P42/nmc-phase HfO2 whose cation sites are 3.12% Ba and whose O sites are 1.56% vacant, the vacancies compensating the dopant, on a (111) polar-phase template at +1% epitaxial strain, in its own energetically favored orientation, one Hf31BaO63 quasirandom configuration / r²SCAN+rVV10 (remark: the tetragonal cell is distorted, and is tetragonal only on average) / effective coordination number of Ba: 8.5 / mean bond length of Ba: 2.638 Å / effective coordination number of Hf: 6.8 / mean bond length of Hf: 2.142 Å / effective coordination number of O: 3.4 / mean bond length of O: 2.146 Å